DFT results

Calculations on WMo2S2Se4 in Cm (under uniaxial strain of +2.4% in the [010] direction, other dimensions fixed) with rVV10 (remark: without LO-TO splitting) yield an ω_max(Γ) of 378 cm⁻¹.

With DFT-PBEsol, we obtain for A15 V3Pt (-1.5% [110] uniaxial strain) (remark: without LO-TO splitting) an ω_max(Γ) of 299 cm⁻¹.

With DFT (r2SCAN), we obtain for Ti2Sn in P63/mmc ((0001) in-plane biaxial strain of +3%, no out-of-plane cell relaxation) (remark: without LO-TO splitting) an ω_max(Γ) of 281 cm⁻¹.

With DFT (r2SCAN), we obtain for B2PSb in C2/m (remark: without LO-TO splitting) an ω_max(Γ) of 454 cm⁻¹.

Calculations on MgP2 in Pna21 with DFT (r2SCAN) (remark: without LO-TO splitting) yield an ω_max(Γ) of 466 cm⁻¹.

With DFT-PBEsol, we obtain for TiAlO3 in R-3 (-0.5% isotropic strain within the (0001) plane) (remark: without LO-TO splitting) an ω_max(Γ) of 720 cm⁻¹.

Calculations on Bi2AsN in P4/mmm with PET-OMat-S (machine-learned potential) (remark: without LO-TO splitting) yield an ω_max(Γ) of 122 cm⁻¹.

With PET-MAD-S 1.6 (machine-learned potential), we obtain for In2AlSbAs2 in P3m1 (remark: without LO-TO splitting) an ω_max(Γ) of 358 cm⁻¹.